1. C32H36Cl2N4O4Ru (P-1): r²SCAN+rVV10 shifted to the HSE06 gap principal refractive index at 589 nm (axis inclined 36° to c) 1.73, refractive index n at 36° from [100] (λ = 589 nm) 2.09, n(589 nm) at 35° from the b axis 2.46